Si: the Si(001) surface with 1 C, 1 O and 2 H added, structure 39c75f | PBEsol | energy from the start -4.16 eV